Computed values

| Compound | Space group | Case | Theory | Remark | Result |
|---|---|---|---|---|---|
| Ge(100)-(2×1) surface made up of H–Ge–Ge–OH dimers with all OH groups on one side of the row | - | band of the torsion of OH bonded to Ge (one mode per cell) at the reacting site after the step O-H* + HfCl4 → O-HfCl3* + HCl, cell area 1.3 nm² | r2SCAN+rVV10 | the product may have lower forms | vibrational frequency in the harmonic approximation 376 cm^-1; vibrational wavenumber in the harmonic approximation with hydrogen exchanged for deuterium 273 cm^-1 |
| gaseous PO(OH)⁺ | - | doublet, cation of: hydroxooxophosphorus | ωB97X-D3(BJ) | - | harm. freq. (mode 1/6, ascending) 333 cm^-1; harm. freq. (mode 2/6, ascending) 448 cm^-1; harm. freq. (mode 3/6, ascending) 808 cm^-1; harm. freq. (mode 4/6, ascending) 1006 cm^-1; harm. freq. (mode 5/6, ascending) 1282 cm^-1; harm. freq. (mode 6/6, ascending) 3671 cm^-1 |
| low-cristobalite SiO$_{2}$(101) (single-silanol coverage: 4.9 nm⁻²) | - | band of the bend of CH bonded to two C and Ru (mixed with the C-C stretch of CH bonded to two C and Ru; the 4th highest in wavenumber of 5 such; 2 modes per cell) at the reacting site after the step O-H* + Ru(EtCp)(dmpd) → O-Ru(EtCp)* + Hdmpd (dmpd = 2,4-dimethylpentadienyl), cell area 1.6 nm² | r2SCAN+rVV10 | such values missed their lab check in r2SCAN+rVV10; the product may have lower forms | intensity-weighted harmonic frequency ΣI_iω_i/ΣI_i 1026 cm^-1 |
| 2H-WSe$_{2}$ | P6$_{3}$/mmc | interstitial H, 2H polytype, at the measured lattice, charge +1, D3h symmetry, local vibrational mode: the highest of 2, 2-fold degenerate | RPBE | - | vibrational frequency in the harmonic approximation 1347 cm^-1 |
| alpha-Al2O3 | R-3c | C on O's site next to interstitial H, charge +3, C1 symmetry, local vibrational mode: the 2nd highest of 4, a bend or wag of H across its bond to C | HSE06 at r2SCAN's lattice | - | vibrational frequency in the harmonic approximation 1657 cm^-1 |
| AlN(10-10), with one F on each top Al and one H on each top N | - | band of the Al-F stretch of F bonded to Al (one mode per cell), 0.9 nm² cell | PBEsol | - | vibrational frequency in the harmonic approximation 818 cm^-1 |
| gaseous [(CuBr)2]⁻ | - | doublet, rearranged, anion of: copper monobromide dimer | ωB97X-D3(BJ) | - | harm. freq. (mode 1/6, ascending) 50 cm^-1; harm. freq. (mode 2/6, ascending) 76 cm^-1; harm. freq. (mode 3/6, ascending) 98 cm^-1; harm. freq. (mode 4/6, ascending) 146 cm^-1; harm. freq. (mode 5/6, ascending) 187 cm^-1; harm. freq. (mode 6/6, ascending) 314 cm^-1 |
| zinc-blende InP | - | H–vacancy defect pair (H$_{\mathrm{i}}$–v$_{\mathrm{In}}$), charge -2, C3v symmetry, local vibrational mode: the 2nd highest of 3, a bend or wag of H across its bond to P, 2-fold degenerate | PBEsol at r2SCAN's lattice | - | vibrational wavenumber in the harmonic approximation using a cell with 64 sites and a single k point 582 cm^-1 |
| 4H-SiC | P6$_{3}$mc | Si–Sc defect pair (Si$_{\mathrm{C}}$–Sc$_{\mathrm{Si}}$), 4H polytype, charge 0, C3v symmetry, local vibrational mode: the only one, 2-fold degenerate, in a phonon gap | PBEsol at r2SCAN's lattice | its lab check passed, but had no case like this | vibrational frequency in the harmonic approximation 624 cm^-1 |
| monoclinic HfO$_{2}$ | P2$_{1}$/c | Sn–Si defect pair (Sn$_{\mathrm{Hf}}$–Si$_{\mathrm{Hf}}$), charge +1, C1 symmetry, local vibrational mode: the 3rd highest of 3, mainly a stretch of O-Si | PBEsol at r2SCAN's lattice | its lab check passed, but had no case like this; may lie within the host's longitudinal optical band | vibrational frequency in the harmonic approximation 823 cm^-1 |
| (0001) face of beta-Si$_{3}$N$_{4}$ carrying 6.0 NH$_{2}$ sites and 6.0 NH sites per nm² | - | band of the symmetric N-H stretch of weakly hydrogen-bonded NH2 bonded to Si (one mode per cell) at the reacting site after the step N-H* + SiMe2(NMe2)2 → N-SiMe(NMe2)2* + CH4, cell area 1.5 nm² | r2SCAN+rVV10 | such values missed their lab check in r2SCAN+rVV10; the product may have lower forms | vibrational frequency in the harmonic approximation 3467 cm^-1; vibrational wavenumber in the harmonic approximation with hydrogen exchanged for deuterium 2506 cm^-1 |
| monoclinic ZrO$_{2}$ | P2$_{1}$/c | H–F defect pair (H$_{\mathrm{i}}$–F$_{\mathrm{i}}$), charge +1, C1 symmetry, local vibrational mode: the highest of 2, mainly a stretch of O-H | PBEsol at r2SCAN's lattice | - | vibrational frequency in the harmonic approximation 3346 cm^-1 |
| otherwise unpassivated Si(001)-2×1 surface | - | band of the bend of GeH bonded to three Si (4 modes per cell) at the reacting site before the step H* + H* → H2(g) (at neighbouring atoms of two dimers in one row (Ge-H and Ge-H)), cell area 2.4 nm² | r2SCAN+rVV10 | - | intensity-weighted harmonic frequency ΣI_iω_i/ΣI_i 567 cm^-1; vibrational wavenumber in the harmonic approximation with hydrogen exchanged for deuterium 404 cm^-1 |
| ordered Hf$_{0.5}$Zr$_{0.5}$O$_{2}$ | Pc | interstitial N, polar orthorhombic phase, Hf and Zr in alternate (001) planes, charge +1, C1 symmetry, local vibrational mode: the only one | r2SCAN | its lab check passed, but had no case like this | vibrational frequency in the harmonic approximation 1016 cm^-1; harmonic vibrational frequency with the defect's ¹⁴N replaced by ¹⁵N 994 cm^-1; harmonic wavenumber after ¹⁶O → ¹⁸O isotopic substitution of one oxygen atom 1.40 Å from the defect's nitrogen 1002 cm^-1 |
| wurtzite GaN | P63mc | B on Ga's site next to F on N's site, charge +2, Cs symmetry, local vibrational mode: the 2nd highest of 9 | r2SCAN | - | vibrational frequency in the harmonic approximation 920 cm^-1; harmonic LVM frequency for ¹⁰B instead of ¹¹B at the defect B site 950 cm^-1 |
| hafnon (HfSiO$_{4}$) | - | H–Ti defect pair (H$_{\mathrm{i}}$–Ti$_{\mathrm{Hf}}$), charge +1, C1 symmetry, local vibrational mode: the 3rd highest of 4, a bend or wag of H across its bond to O, in a phonon gap | RPBE at r2SCAN's lattice | its lab check passed, but had no case like this | vibrational frequency in the harmonic approximation 769 cm^-1 |